crystal & space group & system & functional & remark & result \\
\hline
Cu & Fm$\bar{3}$m, No. 225 & freestanding 1.86 nm (111) film, 9 atomic planes, ordered array of 9 O adatoms per nm² on the upper surface, at 300 K, current flow in the [1$\bar{2}$1] direction & DFT-r2SCAN & not checked against measurements; magnetic here, unlike the bulk, perhaps spuriously; functionals differ widely on its moments & ballistic conductance per width (Fermi level shifted by -0.2 eV) 21.0 G₀/nm; ballistic conductance per width (Fermi level shifted by -0.1 eV) 21.9 G₀/nm; ballistic conductance per width (Fermi level shifted by +0.1 eV) 20.3 G₀/nm; ballistic conductance per width (Fermi level shifted by +0.2 eV) 20.5 G₀/nm \\
CoSi$_{2}$ (cobalt silicide) & Fm$\bar{3}$m, No. 225 & freestanding 0.75 nm (110) film, 4 atomic planes, ordered array of 5 N adatoms per nm² on the upper surface, at 300 K, current flow in the [1$\bar{1}$0] direction & DFT-r2SCAN & not checked against measurements & ballistic conductance per width 4.96 G₀/nm; ballistic conductance per cross-sectional area 0.512 ×10¹⁵ S/m²; ratio to the bulk's ballistic conductance per area 0.641; ratio to the bulk's conductivity (at the same constant relaxation time) 0.417; ratio to the clean film's ballistic conductance (along the same crystal direction) 0.684 \\
NiSi$_{2}$ (nickel silicide) & Fm$\bar{3}$m, No. 225 & freestanding 1.71 nm (110) film, 9-layer slab at 300 K, current in the [1$\bar{1}$0] direction & DFT-r2SCAN & not checked against measurements & ballistic conductance per width 9.23 G₀/nm; ballistic conductance per cross-sectional area 0.417 ×10¹⁵ S/m²; ratio to the bulk's ballistic conductance per area 0.757; ratio to the bulk's conductivity (at the same constant relaxation time) 0.584 \\
Ir & Fm$\bar{3}$m, No. 225 & freestanding 1.78 nm (111) film, 8 atomic planes, ordered array of 7.8 N adatoms per nm² on the upper surface, at 300 K, current flow in the [10$\bar{1}$] direction & PBEsol + non-self-consistent spin-orbit coupling on rescaled r2SCAN geometries & not checked against measurements & ballistic conductance per width 30.1 G₀/nm; ballistic conductance per cross-sectional area 1.32 ×10¹⁵ S/m²; ratio to the bulk's ballistic conductance per area 0.679; ratio to the bulk's conductivity (at the same constant relaxation time) 0.465; ratio to the clean film's ballistic conductance (along the same crystal direction) 0.798 \\
Mo & Im$\bar{3}$m, No. 229 & freestanding 0.67 nm (110) film, 3 atomic planes, ordered array of 7.1 H adatoms per nm² on the upper surface, at 300 K, current flow in the [001] direction & RPBE on rescaled r2SCAN geometries & not checked against measurements & ballistic conductance per width 10.7 G₀/nm; ballistic conductance per cross-sectional area 1.23 ×10¹⁵ S/m²; ratio to the bulk's ballistic conductance per area 0.984; ratio to the bulk's conductivity (at the same constant relaxation time) 0.648; ratio to the clean film's ballistic conductance (along the same crystal direction) 0.820 \\
MoP (molybdenum phosphide) & P$\bar{6}$m2, No. 187 & freestanding 3.02 nm (0001) film, 19 atomic layers thick, P-terminated top and bottom, current in the [1$\bar{1}$00] direction at 300 K & PBEsol + non-self-consistent spin-orbit coupling on rescaled r2SCAN geometries & not checked against measurements & ballistic conductance per width (Fermi level shifted by -0.2 eV) 20.1 G₀/nm; ballistic conductance per width (Fermi level shifted by -0.1 eV) 20.6 G₀/nm; ballistic conductance per width (Fermi level shifted by +0.1 eV) 22.9 G₀/nm; ballistic conductance per width (Fermi level shifted by +0.2 eV) 22.1 G₀/nm \\
Pt & Fm$\bar{3}$m, No. 225 & freestanding 1.36 nm (111) film, 6-layer slab at 300 K, current in the [10$\bar{1}$] direction & DFT-PBEsol & not checked against measurements & ballistic conductance per width (Fermi level shifted by -0.2 eV) 34.8 G₀/nm; ballistic conductance per width (Fermi level shifted by -0.1 eV) 34.6 G₀/nm; ballistic conductance per width (Fermi level shifted by +0.1 eV) 28.3 G₀/nm; ballistic conductance per width (Fermi level shifted by +0.2 eV) 24.4 G₀/nm \\
intermetallic Al$_{3}$Sc & Pm$\bar{3}$m, No. 221 & freestanding 0.61 nm (100) film, 3 atomic layers, Al-terminated on both sides, ordered O adlayer of 6 atoms/nm² on the top surface, T = 300 K, transport along [010] & DFT-r2SCAN & not checked against measurements & ballistic conductance per width 4.58 G₀/nm; ballistic conductance per cross-sectional area 0.579 ×10¹⁵ S/m²; ratio to the bulk's ballistic conductance per area 0.997; ratio to the bulk's conductivity (at the same constant relaxation time) 0.751; ratio to the clean film's ballistic conductance (along the same crystal direction) 0.850 \\
Rh & Fm$\bar{3}$m, No. 225 & freestanding 1.21 nm (110) film, 9 atomic planes, ordered array of 9.8 O adatoms per nm² on the upper surface, at 300 K, current flow in the [001] direction & PBEsol on rescaled r2SCAN geometries & not checked against measurements; functionals differ widely on its moments & ballistic conductance per width 19.3 G₀/nm; ballistic conductance per cross-sectional area 1.24 ×10¹⁵ S/m²; ratio to the bulk's ballistic conductance per area 0.520; ratio to the bulk's conductivity (at the same constant relaxation time) 0.240; ratio to the clean film's ballistic conductance (along the same crystal direction) 0.769 \\
intermetallic RuAl & Pm$\bar{3}$m, No. 221 & freestanding 1.04 nm (100) film, 7 atomic layers, Al-terminated on both sides, ordered Cl adlayer of 5.6 atoms/nm² on the top surface, T = 300 K, transport along [010] & RPBE on rescaled r2SCAN geometries & not checked against measurements & ballistic conductance per width 10.3 G₀/nm; ballistic conductance per cross-sectional area 0.754 ×10¹⁵ S/m²; ratio to the bulk's ballistic conductance per area 0.608; ratio to the bulk's conductivity (at the same constant relaxation time) 0.475; ratio to the clean film's ballistic conductance (along the same crystal direction) 1.01 \\
Ru & P6$_{3}$/mmc, No. 194 & freestanding 0.85 nm (0001) film, 4-layer slab at 300 K, current in the [11$\bar{2}$0] direction & PBEsol + non-self-consistent spin-orbit coupling on rescaled r2SCAN geometries & not checked against measurements & ballistic conductance per width 19.8 G₀/nm; ballistic conductance per cross-sectional area 1.81 ×10¹⁵ S/m²; ratio to the bulk's ballistic conductance per area 1.24; ratio to the bulk's conductivity (at the same constant relaxation time) 0.984 \\
intermetallic NiAl & Pm$\bar{3}$m, No. 221 & freestanding 3 nm (100) film, 21 atomic layers thick, Al-terminated top and bottom, current in the [011] direction at 300 K & PBEsol on rescaled r2SCAN geometries & not checked against measurements & ballistic conductance per width (Fermi level shifted by -0.2 eV) 39.9 G₀/nm; ballistic conductance per width (Fermi level shifted by -0.1 eV) 39.4 G₀/nm; ballistic conductance per width (Fermi level shifted by +0.1 eV) 39.5 G₀/nm; ballistic conductance per width (Fermi level shifted by +0.2 eV) 39.5 G₀/nm \\
NiSi (nickel silicide) & Pnma, No. 62 & freestanding 0.56 nm (001) film, 8-atomic-layer slab, both surfaces Si-terminated, unrelaxed spacing of 0.59 Å to the subsurface Ni layer, T = 300 K, transport along [010] & PBEsol on rescaled r2SCAN geometries & not checked against measurements; a slightly lower magnetic state may exist & ballistic conductance per width 6.65 G₀/nm; ballistic conductance per cross-sectional area 0.927 ×10¹⁵ S/m²; ratio to the bulk's ballistic conductance per area 1.61; ratio to the bulk's conductivity (at the same constant relaxation time) 1.37 \\
intermetallic CoAl & Pm$\bar{3}$m, No. 221 & freestanding 0.8 nm (110) film, 4-layer slab at 300 K, current in the [001] direction & DFT-PBEsol & not checked against measurements & ballistic conductance per width (Fermi level shifted by -0.2 eV) 10.8 G₀/nm; ballistic conductance per width (Fermi level shifted by -0.1 eV) 10.6 G₀/nm; ballistic conductance per width (Fermi level shifted by +0.1 eV) 8.37 G₀/nm; ballistic conductance per width (Fermi level shifted by +0.2 eV) 7.96 G₀/nm \\
CoSi (cobalt silicide) & P2$_{1}$3, No. 198 & freestanding 1.75 nm (100) film, 32 atomic layers, both surfaces Co/Si-terminated and cut 0.87 Å above the next Co/Si plane, T = 300 K, transport along the higher-conductivity in-plane <100> direction & PBEsol + non-self-consistent spin-orbit coupling on rescaled r2SCAN geometries & not checked against measurements; functionals differ widely on its moments & ballistic conductance per width 5.61 G₀/nm; ballistic conductance per cross-sectional area 0.248 ×10¹⁵ S/m²; ratio to the bulk's ballistic conductance per area 3.34; ratio to the bulk's conductivity (at the same constant relaxation time) 2.83 \\